| crystal | space group | system | theory | remark | result |
|---|---|---|---|---|---|
| hexagonal Ta2NbN3 | P-6 | Bi(Ta) (3-fold site), x_Bi = 8.33% | DFT-PBE | - | electronic density of states near the Fermi level (within about 0.4 eV) 0.148 states/eV per atom |
| SnGe | P63mc | As substituting for Ge, 1 in 18 | DFT (r2SCAN) | doubtful | electronic density of states near the Fermi level (within about 0.4 eV) 0.126 states/eV per atom |
| orthorhombic PdNiSi2 | Pmn2_1 | Ag(Pd), substitution level 1/8 | DFT-PBEsol | - | electronic density of states near the Fermi level (within about 0.4 eV) 0.298 states/eV per atom |
| orthorhombic ordered Ge1.5Si1.5C | Pmm2 | B(Ge) (site 5 of 6), x_B = 16.7% | DFT-PBEsol | doubtful: the average over energy may be far from the value at the Fermi level itself, and can even change the other way | electronic density of states near the Fermi level (within about 0.4 eV) 0.160 states/eV per atom |
| WTe2 | Pmn21 | - | PBE+D3(BJ) | - | electronic density of states near the Fermi level (within about 0.4 eV) 0.288 states/eV per atom |
| trigonal TaW2Mo2N5 | P3m1 | - | DFT (LDA) | - | electronic density of states near the Fermi level (within about 0.4 eV) 0.474 states/eV per atom |
| trigonal PbGe7 | P3m1 | Va(Pb)[0], 32 atoms per supercell | DFT-PBEsol | - | electronic density of states near the Fermi level (within about 0.4 eV) 0.263 states/eV per atom |
| monoclinic SnCuO2 | Pm | Va(O)[0] (site 1 of 6), 24 atoms per supercell | WC | - | electronic density of states near the Fermi level (within about 0.4 eV) 0.371 states/eV per atom |
| hexagonal MoNbS4 | P-6m2 | -1.2% biaxial strain in the (0001) plane | DFT-PBEsol | - | electronic density of states near the Fermi level (within about 0.4 eV) 0.363 states/eV per atom |
| orthorhombic WGeSi | Amm2 | W(Ge)[0] (next to 2 Ge, 3 Si and 5 W), 24 atoms per supercell | r2SCAN+SOC | - | electronic density of states near the Fermi level (within about 0.4 eV) 0.278 states/eV per atom |
| W2ZrMoTe8 | Pm | - | optB88-vdW | - | electronic density of states near the Fermi level (within about 0.4 eV) 0.421 states/eV per atom |
| tetragonal Pd2PtNi5 | P4/mmm | Fe(Pd), x_Fe = 12.5% | DFT-PBEsol | - | electronic density of states near the Fermi level (within about 0.4 eV) 1.395 states/eV per atom; electron spin polarization in an energy window around EF -54.17 %; total magnetic moment per cell 20.13 μB; maximum spin magnetic moment on a single atom 2.886 μB |
| tetragonal Ir2Pd | I4/mmm | In(Pd), 20% In doping, -0.8% biaxial strain in the (001) plane | RPBE | - | electronic density of states near the Fermi level (within about 0.4 eV) 1.084 states/eV per atom |
| cubic perovskite BaNbO3 | Pm-3m | - | DFT (LDA) | - | electronic density of states near the Fermi level (within about 0.4 eV) 0.240 states/eV per atom |
| rhombohedral zinc silicon arsenide | R3m | Sb(Zn), substitution level 1/7 | revPBE | - | electronic density of states near the Fermi level (within about 0.4 eV) 0.234 states/eV per atom |
| Hf2Ge | I4/mcm | neutral Ge interstitial, 24-atom cell | DFT-PBEsol | - | electronic density of states near the Fermi level (within about 0.4 eV) 0.473 states/eV per atom |
| C54 titanium disilicide | - | Hf(Ti), substitution level 1/12 | DFT (r2SCAN) | - | electronic density of states near the Fermi level (within about 0.4 eV) 0.338 states/eV per atom |
| tetragonal PdCu3 | P4/mmm | Va(Cu)[0] (site 1 of 2), 32-atom simulation cell, -2% equibiaxial strain parallel to (001) | r2SCAN+rVV10 | - | electronic density of states near the Fermi level (within about 0.4 eV) 0.327 states/eV per atom |
| orthorhombic La2B3C | Amm2 | - | DFT-PBEsol | - | electronic density of states near the Fermi level (within about 0.4 eV) 0.489 states/eV per atom; frequency of the highest optical mode at Γ in the computed cell 1377 cm^-1 |
| NiCoSi4 | R-3m | - | DFT (LDA) | - | electronic density of states near the Fermi level (within about 0.4 eV) 0.206 states/eV per atom |
| rhombohedral HfZrCN | R3m | Na(Hf), substitution level 1/7 | DFT-PBEsol | - | electronic density of states near the Fermi level (within about 0.4 eV) 0.189 states/eV per atom |
| Zr2V2GeSi | P4mm | neutral Ge-on-Zr antisite (5-fold site), 24-atom cell | DFT-PBEsol | - | electronic density of states near the Fermi level (within about 0.4 eV) 0.587 states/eV per atom |
| Nb2AsP | Cm | - | RPBE | - | electronic density of states near the Fermi level (within about 0.4 eV) 0.281 states/eV per atom |
| hexagonal Li4Sr | P6_3/mmc | Va(Sr)[0], 30 atoms per supercell | vdW-DF | - | electronic density of states near the Fermi level (within about 0.4 eV) 0.604 states/eV per atom |
| orthorhombic Co4HfZrSiGe3 | Amm2 | - | DFT (LDA) | - | electronic density of states near the Fermi level (within about 0.4 eV) 0.652 states/eV per atom; E_mix (ref. Co4HfZrSi4 and Co4HfZrGe4, both Cmmm) 0.321 meV/atom |
| rhombohedral Si2CGe | R3m | Sb(Si) (next to 4 C), substitution level 1/16 | DFT (LDA) | - | electronic density of states near the Fermi level (within about 0.4 eV) 0.168 states/eV per atom |
| Cu3Au5 | I4/mmm | - | DFT-PBEsol | - | electronic density of states near the Fermi level (within about 0.4 eV) 0.290 states/eV per atom |
| hexagonal Zr3O | P6_322 | W(Zr), substitution level 1/18 | DFT-PBEsol | - | electronic density of states near the Fermi level (within about 0.4 eV) 0.660 states/eV per atom |
| HfZrH4 | Imma | neutral H vacancy (next to 6 H, 3 Hf and 1 Zr), 24-atom cell | DFT-PBEsol | - | electronic density of states near the Fermi level (within about 0.4 eV) 0.240 states/eV per atom |
| triclinic HfTaCN | P1 | - | DFT-PBEsol | - | electronic density of states near the Fermi level (within about 0.4 eV) 0.256 states/eV per atom |
| monoclinic HfTiGe2Si2 | C2 | - | DFT-PBEsol | - | electronic density of states near the Fermi level (within about 0.4 eV) 0.347 states/eV per atom |
| cubic ordered Zr0.25Ti0.75N | Pm-3m | Va(Zr)[0], 32 atoms per supercell | LAK | - | electronic density of states near the Fermi level (within about 0.4 eV) 0.385 states/eV per atom |